{"compound": "P-4m2 Si₃Ge with 1.9×10²⁰ Sb atoms/cm³ occupying 0.521% of the Si positions", "system": "ordered alloy host, neutral periodic dopants, site surrounded by 2 Si and 2 Ge, undoped r2SCAN lattice kept, Wyckoff site symmetry mm2, no SOC", "method": "LAK on r2SCAN geometries", "remark": "the same calculation in HSE06 missed its lab check; another form is close in energy, and other methods may prefer it; the sampled k-points may miss some valleys", "Fermi energy measured from the top of the valence band [eV]": 1.115, "m*_opt (electrons) [m0]": 0.447, "ħω_p [eV]": 0.762}
{"compound": "InN (P63mc) with Si on 6.25% of the In sites (2.0×10²¹ cm⁻³)", "system": "periodic array of neutral dopants, at the undoped r2SCAN lattice, no spin-orbit coupling", "method": "HSE06 on r2SCAN geometries", "remark": "this method missed its lab check", "Fermi energy measured from the top of the valence band [eV]": 2.498, "absorption-edge blueshift [eV]": 2.117, "m*_opt (electrons) [m0]": 0.553, "ħω_p [eV]": 2.24}
{"compound": "heavily H-doped ZnO (P6₃mc) at a doping level of 5.9×10²⁰ cm⁻³ (1.39% of O replaced)", "system": "periodic dopants in the neutral charge state, lattice vectors of the r2SCAN-relaxed undoped host, spin-orbit effects omitted", "method": "r²SCAN", "remark": "the same calculation in HSE06 missed its lab check", "Fermi energy measured from the top of the valence band [eV]": 2.123, "absorption-edge blueshift [eV]": 0.978, "m*_opt (electrons) [m0]": 0.425, "ħω_p [eV]": 1.38}
{"compound": "F-43m BAs with [Se_As] = 1.1×10²¹ cm⁻³ (3.12% of As sites)", "system": "periodic dopants in the neutral charge state, lattice vectors of the r2SCAN-relaxed undoped host, spin-orbit effects omitted", "method": "r²SCAN", "remark": "the same calculation in HSE06 missed its lab check", "Fermi energy measured from the top of the valence band [eV]": 1.625, "m*_opt (electrons) [m0]": 0.393, "ħω_p [eV]": 2.00}
{"compound": "MgZnO₂ (Pmc21) with 6.25% of the Mg sites occupied by Ta (1.3×10²¹ cm⁻³)", "system": "ordered alloy, periodic array of neutral dopants, at the undoped r2SCAN lattice, site symmetry 1, no spin-orbit coupling", "method": "r²SCAN", "remark": "the same calculation in HSE06 missed its lab check; another form is close in energy, and other methods may prefer it", "Fermi energy measured from the top of the valence band [eV]": 3.857, "absorption-edge blueshift [eV]": 1.211, "m*_opt (electrons) [m0]": 0.650, "ħω_p [eV]": 1.68}
{"compound": "Se_N-doped cubic BN (F-43m) at 1.56% N-site occupancy (1.3×10^21 cm^-3)", "system": "periodic dopants in the neutral charge state, lattice vectors of the r2SCAN-relaxed undoped host, spin-orbit effects omitted", "method": "HSE06 on r2SCAN geometries", "remark": "this method missed its lab check", "Fermi energy measured from the top of the valence band [eV]": 5.985, "m*_opt (electrons) [m0]": 0.405, "ħω_p [eV]": 2.13}
{"compound": "heavily Ge-doped InN (P6₃mc) at a doping level of 8.9×10²⁰ cm⁻³ (2.78% of In replaced)", "system": "periodic dopants in the neutral charge state, lattice vectors of the r2SCAN-relaxed undoped host, spin-orbit effects omitted", "method": "LAK on r2SCAN geometries", "remark": "the same calculation in HSE06 missed its lab check", "Fermi energy measured from the top of the valence band [eV]": 1.818, "absorption-edge blueshift [eV]": 1.626, "m*_opt (electrons) [m0]": 0.413, "ħω_p [eV]": 1.72}
{"compound": "F-43m CdTe containing 4.5×10²⁰ cm⁻³ of I_Te defects (3.12% of Te sites)", "system": "ordered doping with neutral centers, lattice parameters constrained to undoped r2SCAN+rVV10 values, excluding spin-orbit coupling", "method": "r²SCAN", "remark": "the same calculation in HSE06 missed its lab check; the sampled k-points may miss some valleys", "Fermi energy measured from the top of the valence band [eV]": 2.202, "absorption-edge blueshift [eV]": 1.100, "m*_opt (electrons) [m0]": 0.364, "ħω_p [eV]": 1.31}
{"compound": "MgZnO2 (Pmc21) with Al on 12.5% of the Zn sites (2.6×10²¹ cm⁻³)", "system": "ordered alloy, periodic array of neutral dopants, at the undoped r2SCAN lattice, no spin-orbit coupling", "method": "LAK on r2SCAN geometries", "remark": "the same calculation in HSE06 missed its lab check", "Fermi energy measured from the top of the valence band [eV]": 4.400, "absorption-edge blueshift [eV]": 1.572, "m*_opt (electrons) [m0]": 0.603, "ħω_p [eV]": 2.46}
{"compound": "Zn2SnO4 (P4122) with In on 6.25% of the Zn sites (1.5×10²¹ cm⁻³)", "system": "periodic array of neutral dopants, site beside 6 O, at the undoped r2SCAN lattice, site symmetry 2, no spin-orbit coupling", "method": "r²SCAN", "remark": "the same calculation in HSE06 missed its lab check; another form is close in energy, and other methods may prefer it", "Fermi energy measured from the top of the valence band [eV]": 3.333, "absorption-edge blueshift [eV]": 1.321, "m*_opt (electrons) [m0]": 0.470, "ħω_p [eV]": 2.13}
{"compound": "MgZnO₂ (Pmc2₁) containing 6.6×10²⁰ cm⁻³ Si dopants on Zn sites (Si occupancy of 3.12% of the Zn sites)", "system": "ordered alloy, periodically repeated neutral dopants, lattice constants fixed at the undoped r2SCAN values, no SOC", "method": "LAK on r2SCAN geometries", "remark": "the same calculation in HSE06 missed its lab check", "Fermi energy measured from the top of the valence band [eV]": 3.848, "absorption-edge blueshift [eV]": 1.003, "m*_opt (electrons) [m0]": 0.507, "ħω_p [eV]": 1.90}
{"compound": "F-43m GaSb with [Se_Sb] = 1.1×10²¹ cm⁻³ (6.25% of Sb sites)", "system": "ordered doping with neutral centers, lattice parameters constrained to undoped r2SCAN+rVV10 values, excluding spin-orbit coupling", "method": "HSE06 on r2SCAN geometries", "remark": "this method missed its lab check; the Fermi level is uncertain; the sampled k-points may miss some valleys", "Fermi energy measured from the top of the valence band [eV]": 1.359, "absorption-edge blueshift [eV]": 0.570}